Q: What does r2SCAN+rVV10 give for the band of the antisymmetric Si-O stretch of OH bonded to Si (mixed with the bend of OH bonded to Si; Si-O stretch of OH bonded to Si; one mode per cell) on a-SiO2 with 4.1 surface OH sites per nm² (1.5 nm² supercell) (remark: one small patch, and a learned potential made the glass)?
A: The average length of the bonds undergoing the stretching vibration is 1.604 Å, the k_∥ (Cartesian, interatomic, along the bond) is 30.4 eV/Å² and the relative weight of the specified vibration in the band is 32 %.